Simulation summary

formula & symmetry & method & result \\
\hline
Cu2Ta4O11 & C2/c & r2SCAN & C11 254 GPa; C12 221 GPa; C13 142 GPa; C22 238 GPa; C23 104 GPa; C33 363 GPa \\
Fr3TeF8 & I-42m & r2SCAN & calculated smallest direct gap 0.60 eV; calculated electronic band gap Eg with SOC included 0.49 eV \\
AgBiOS & P4/nmm, #129 & r²SCAN shifted to the HSE06 gap & long-wavelength limit of the optical refractive index n∞ 2.96; high-frequency relative permittivity 8.75; RI at 589 nm 3.35; birefringence in the long-wavelength limit 0.103; refractive-index anisotropy at 589 nm 0.166; direct absorption onset at α = 1 μm⁻¹ 1.76 eV \\
C14H15FN4O4 & P-1, #2 & r²SCAN+rVV10 & energy above the ground-state hull 231 meV per atom; cohesive energy 4.91 eV per atom; ρ 1.60 g/cm³ \\